Calculated properties

DFT (PBEsol) gives InCr<sub>3</sub>VTe<sub>8</sub> (R3m, No. 160) a near-Fermi-level density of states (DOS, window half-width ≈ 0.4 eV) of 0.372 states/eV per atom, a spin polarization near the Fermi level of 58.59 % and a maximum site-projected spin moment of 2.922 μB. DFT-LDA predicts that a neutral Nb antisite on the Y site in YNbSn (P4/nmm, No. 129) (supercell of 24 atoms) has a near-Fermi-level density of states (DOS, window half-width ≈ 0.4 eV) of 0.815 states/eV per atom. DFT (PBEsol) predicts that an I-on-Te substitution in Ti<sub>2</sub>Te<sub>3</sub> (R-3, No. 148) (1 of 18 replaced) has a near-Fermi-level density of states (DOS, window half-width ≈ 0.4 eV) of 0.742 states/eV per atom. DFT (PBEsol) predicts that an Ir-on-Co substitution (next to 6 Co) in TiTa<sub>3</sub>Co<sub>7</sub>Cu (P3m1, No. 156) (1 of 21 replaced) has a near-Fermi-level density of states (DOS, window half-width ≈ 0.4 eV) of 1.332 states/eV per atom, a spin polarization near the Fermi level of -5.83 %, a total magnetic moment per cell of 4.967 μB and a maximum site-projected spin moment of 0.680 μB. r2SCAN+SOC predicts that ZnAg (Fd-3m) has a near-Fermi-level density of states (DOS, window half-width ≈ 0.4 eV) of 0.252 states/eV per atom. HSE12 gives Al substituting for Sn in Au7AgIn2Sn2 (C2/m) (1 in 4) (remark: doubtful) a near-Fermi-level density of states (DOS, window half-width ≈ 0.4 eV) of 0.303 states/eV per atom. r2SCAN+SOC predicts that Nb<sub>6</sub>PtAl (Pm-3, No. 200) has a near-Fermi-level density of states (DOS, window half-width ≈ 0.4 eV) of 1.113 states/eV per atom. BEEF-vdW predicts that a neutral Cu vacancy in Ca3Ni6Cu2Al (C2/m) (36-atom cell) has a near-Fermi-level density of states (DOS, window half-width ≈ 0.4 eV) of 0.642 states/eV per atom. r2SCAN meta-GGA gives Hf<sub>3</sub>Zr<sub>3</sub>Zn<sub>2</sub>O<sub>2</sub> (Cm, No. 8) a near-Fermi-level density of states (DOS, window half-width ≈ 0.4 eV) of 0.588 states/eV per atom, an arithmetic mean of the Voigt and Reuss shear moduli of 88.04 GPa, a Young's modulus (Voigt–Reuss–Hill average) of 221.3 GPa, an alloy formation enthalpy from the Cmcm parent compounds Zr<sub>3</sub>ZnO and Hf<sub>3</sub>ZnO of 0.473 meV/atom, a VRH Poisson's ratio of 0.257 and a longitudinal acoustic velocity (polycrystalline average) of 5.253 km/s. DFT (PBEsol) gives a neutral Pd-site vacancy (3-fold site) in Sr<sub>3</sub>Pd<sub>4</sub>Bi<sub>2</sub>Sb<sub>2</sub> (P-3m1, No. 164) (supercell of 44 atoms) a near-Fermi-level density of states (DOS, window half-width ≈ 0.4 eV) of 0.362 states/eV per atom. optB88-vdW predicts that a neutral Ba-site vacancy (site 2 of 2) in Ba<sub>3</sub>Sc<sub>2</sub>BiO<sub>9</sub> (P-3m1, No. 164) (supercell of 30 atoms) has a near-Fermi-level density of states (DOS, window half-width ≈ 0.4 eV) of 0.774 states/eV per atom. r2SCAN meta-GGA predicts that a neutral Pt-on-Sc antisite (11-fold site) in Sc6PtTe2 (P31m) (27-atom cell) has a near-Fermi-level density of states (DOS, window half-width ≈ 0.4 eV) of 0.858 states/eV per atom. r2SCAN meta-GGA gives an Ag-on-Ca substitution in CaTiSb<sub>2</sub> (R3m, No. 160) (1 of 7 replaced) a near-Fermi-level density of states (DOS, window half-width ≈ 0.4 eV) of 0.425 states/eV per atom. vdW-DF-C09 predicts that a Mo-on-vanadium substitution in ZrNbV<sub>4</sub> (F-43m, No. 216) (1 of 16 replaced) has a near-Fermi-level density of states (DOS, window half-width ≈ 0.4 eV) of 1.469 states/eV per atom. r2SCAN meta-GGA predicts that neutral interstitial Ar in Ba<sub>4</sub>Cu<sub>3</sub>O<sub>6</sub>Se (Im-3m, No. 229) (supercell of 28 atoms) has a near-Fermi-level density of states (DOS, window half-width ≈ 0.4 eV) of 0.166 states/eV per atom. HSE06 hybrid DFT predicts that Ti<sub>11</sub>NbNi<sub>12</sub>Ag<sub>6</sub> (Amm2, No. 38) has a near-Fermi-level density of states (DOS, window half-width ≈ 0.4 eV) of 0.562 states/eV per atom. HSE06 hybrid DFT predicts that a Ge-on-Si substitution (next to 3 Co, 5 Hf and 1 Si) in Hf<sub>2</sub>CoSi<sub>2</sub> (C2/m, No. 12) (1 of 12 replaced) has a near-Fermi-level density of states (DOS, window half-width ≈ 0.4 eV) of 0.424 states/eV per atom. r2SCAN meta-GGA predicts that Sc<sub>2</sub>CuGa<sub>2</sub> (C2/m, No. 12) has a near-Fermi-level density of states (DOS, window half-width ≈ 0.4 eV) of 0.587 states/eV per atom. r2SCAN+SOC gives a neutral C-on-N antisite (next to 5 Hf and 1 Zr) in Hf5ZrC3N3 (Amm2) (24-atom cell) a near-Fermi-level density of states (DOS, window half-width ≈ 0.4 eV) of 0.194 states/eV per atom. HSE06 hybrid DFT gives Ca<sub>2</sub>PtAu (Amm2, No. 38) a near-Fermi-level density of states (DOS, window half-width ≈ 0.4 eV) of 0.321 states/eV per atom. r2SCAN meta-GGA gives a S-on-As substitution (next to 6 In) in In<sub>5</sub>AlAs<sub>3</sub>Sb<sub>3</sub> (Amm2, No. 38) (1 of 12 replaced) (remark: doubtful: the cells may differ in a second way, such as a distortion that only some of them made, so their differences needn't come from the stated change) a near-Fermi-level density of states (DOS, window half-width ≈ 0.4 eV) of 0.340 states/eV per atom. HSE06 hybrid DFT predicts that a Pt-on-Al substitution (site 2 of 3) in orthorhombic MnAl<sub>6</sub> (1 of 24 replaced) has a near-Fermi-level density of states (DOS, window half-width ≈ 0.4 eV) of 0.220 states/eV per atom. optB88-vdW gives a neutral Ag antisite on the Nb site in a sheet of TaNbAgS<sub>4</sub> (supercell of 28 atoms) a near-Fermi-level density of states (DOS, window half-width ≈ 0.4 eV) of 0.441 states/eV per atom. DFT (PBEsol) gives MnAgIn2Se4 (I-42m) a near-Fermi-level density of states (DOS, window half-width ≈ 0.4 eV) of 0.311 states/eV per atom, a spin polarization near the Fermi level of -53.03 % and a maximum site-projected spin moment of 3.816 μB.